[GGA-PBEsol] CeCoNiAs2 (space group P4/nmm), -3.6% uniaxial strain along [110]: DOS near EF (about ±0.2 eV) = 0.833 states/eV per atom, energy difference ΔE with respect to the unstrained lattice = 10.00 meV/atom, axial stress under uniaxial loading (tensile positive) = -5.723 GPa
[mTASK] Hf3SiC (space group #63), -2.4% biaxial strain in the (001) plane, other dimensions held: DOS near EF (about ±0.2 eV) = 0.427 states/eV per atom
[v2-sregTM] TaTi5Sb2 (space group #115), -2% uniaxial strain along [001] (remark: doubtful: the average over energy may be far from the value at the Fermi level itself, and can even change the other way): DOS near EF (about ±0.2 eV) = 1.534 states/eV per atom
[r²SCAN] Cu4Ru2NbTa (space group #25), +2% uniaxial strain along [001], other dimensions held: DOS near EF (about ±0.2 eV) = 0.668 states/eV per atom, energy difference ΔE with respect to the unstrained lattice = 3.912 meV/atom, axial stress under uniaxial loading (tensile positive) = 4.704 GPa
[r²SCAN] Mo2RuSi2 (space group #12): DOS near EF (about ±0.2 eV) = 0.655 states/eV per atom
[r2SCAN+D3(BJ)] SnMo2Se6 (space group #8), -2.4% biaxial strain in the (001) plane, other dimensions held: DOS near EF (about ±0.2 eV) = 0.298 states/eV per atom, energy difference ΔE with respect to the unstrained lattice = 9.989 meV/atom, mean in-plane stress (negative in compression) = -3.037 GPa
[vdW-DF2] Ag2Ni (space group P-3m1), on the lattice of Pt2Ni: DOS near EF (about ±0.2 eV) = 0.750 states/eV per atom, mean Fermi velocity ⟨vF⟩ = 4.119 10⁵ m/s
[DFT-LDA] AuY4AsSe2 (space group #10): DOS near EF (about ±0.2 eV) = 0.558 states/eV per atom
[SG4] IrAl2 (space group #141): DOS near EF (about ±0.2 eV) = 0.390 states/eV per atom
[LAK] C2Si3 (space group #74) (remark: doubtful): DOS near EF (about ±0.2 eV) = 0.149 states/eV per atom
[r²SCAN] CrTi2 (space group #139), +3% biaxial strain in the (001) plane, other dimensions held: DOS near EF (about ±0.2 eV) = 1.612 states/eV per atom, mean Fermi velocity ⟨vF⟩ = 2.383 10⁵ m/s, energy difference ΔE with respect to the unstrained lattice = 24.80 meV/atom, mean in-plane stress (negative in compression) = 9.003 GPa
[MVS] Al4Ni3Ru2Ti (space group #99): DOS near EF (about ±0.2 eV) = 0.465 states/eV per atom
[r²SCAN] Ag2AuPt (space group #166), +1.2% uniaxial strain along [0001]: DOS near EF (about ±0.2 eV) = 0.330 states/eV per atom, mean Fermi velocity ⟨vF⟩ = 10.07 10⁵ m/s, axial stress under uniaxial loading (tensile positive) = 1.692 GPa
[TM] PbFeBa2O6 (space group #225), at 9 GPa (remark: not the ground state): DOS near EF (about ±0.2 eV) = 0.144 states/eV per atom, spin polarization ratio near the Fermi energy = -36.91 %, maximum site-projected spin moment = 2.781 Bohr magnetons
[rMGGAC] WBaP3 (space group #12): DOS near EF (about ±0.2 eV) = 0.282 states/eV per atom
[GGA-PBEsol] SnPtCd2 (space group #36), on the lattice of Mg2PtSn: DOS near EF (about ±0.2 eV) = 0.371 states/eV per atom